{"formula": "Si(SiH3)3-H + H2O2 reaction (aqueous Si-H oxidation, cluster model of Si)", "case": "no further explicit waters, etchant at 1 mol/L, one-step oxidation", "xc": "ωB97M-V/C-PCM//B3LYP-D4", "remark": "this method missed its lab check; a closed shell was kept, though an open one is lower; B3LYP-D4 and ωB97M-V disagree, so the saddle may be misplaced; probably too high, as this functional overestimates saddles with a long O-O bond", "Gibbs energy barrier at 25 °C (largest rise from the reactants or any minimum reached first) [kJ/mol]": 189.7, "log10 of the Eyring rate per bond in s⁻¹ (25 °C, 1 mol/L of etchant)": -20.4}
{"formula": "the reaction HCOOH* → CHOH* + O* on Ru(0001) precovered with 1.3 chd per nm²", "case": "1.59 nm² cell, chd: 1,3-cyclohexadiene", "xc": "rev-vdW-DF2", "remark": "this method missed its lab check on clean surfaces' barriers; the search may have missed a lower arrangement of the layer; the clean surface's cell may differ in width", "energy of the transition state less that on the clean surface, both relative to the gas [eV]": 0.12}
{"formula": "monoclinic ZrO2", "sg": "P21/c", "case": "Ca on Zr's site next to F on O's site, charge -1, on the O site with 3 Zr at 2.05 to 2.16 Å", "xc": "DFT (r2SCAN)", "remark": "such values missed their lab check", "initial-state O 1s binding-energy shift from the perfect crystal (one atom 2.2 Å from the defect's centre) [eV]": -0.42, "initial-state O 1s binding-energy shift from the perfect crystal (one atom 2.4 Å from the defect's centre, the lower in value of 2 sorts there) [eV]": -0.65, "initial-state O 1s binding-energy shift from the perfect crystal (one atom 2.4 Å from the defect's centre, the higher in value of 2 sorts there) [eV]": -0.57, "initial-state O 1s binding-energy shift from the perfect crystal (one atom 2.7 Å from the defect's centre) [eV]": -0.62, "initial-state O 1s binding-energy shift from the perfect crystal (one atom 2.9 Å from the defect's centre) [eV]": -0.55, "initial-state O 1s binding-energy shift from the perfect crystal (one atom 3.1 Å from the defect's centre) [eV]": -0.08}
{"formula": "C", "sg": "Fd-3m", "case": "B on C's site next to Ge on C's site, charge 0, spin 1/2, about C3v symmetry, nucleus: C with 4 C at 1.53 to 1.54 Å, 3.69 Å from the atom with the most spin, mean of 3 alike", "xc": "PBEsol on HSE06 geometries", "isotropic ¹³C hyperfine coupling a [MHz]": 7.05, "axial ¹³C hyperfine coupling b (A∥ = a + 2b) [MHz]": 1.83, "net spin on the atom (in its Voronoi cell) [electrons]": 0.013}